{"formula": "atomic H adsorbed on Mo(321) precovered with 2.7 CH2CHCH2 per nm²", "case": "1.11 nm² cell", "xc": "rev-vdW-DF2", "shortest adsorbate-to-substrate H–Mo bond distance [angstrom]": 1.92}